We ran HSEsol on trigonal Al9Ga3N2 [#164] and found that its density of states within about 0.4 eV of the Fermi level is 0.284 states/eV per atom.